Formula; Method; Remark; Shortest Al-Cu distance (adsorbate Al, surface Cu) [angstrom]; Shortest Al(adsorbate)–Al(surface) bond length [angstrom]; Shortest Cl-Al distance (adsorbate Cl, surface Al) [angstrom]; Shortest H-Cu distance (adsorbate H, surface Cu) [angstrom]; Shortest H-Al distance (adsorbate H, surface Al) [angstrom]; Intra-adsorbate Al–Cl bond length [angstrom]
AlH3Cl adsorbed on Al/Cu-terminated θ-CuAl2(101); rev-vdW-DF2; some starts fell apart, so it may be short-lived; 2.49; 2.94; 2.38; 1.61; 1.81; 2.32